Task: estimate the DFT-r2SCAN result for a (100)-oriented ordered Hf₀.₅Ti₀.₅O₂ surface [Pbcn].
Answer: γ_surf 1.29 J m-2

Q: What does DFT-r2SCAN give for a (100)-oriented scandium dodecaboride surface [Fm3̄m]?
A: The γ_surf is 2.55 J m-2.

Q: What does DFT-r2SCAN give for the (001) surface of YMg3Sb5Se6S6 [Cm]?
A: The γ_surf is 0.11 J m-2.

Q: What does DFT-r2SCAN give for the (110) surface of YMg4Cu [Cmmm]?
A: The γ_surf is 0.87 J m-2.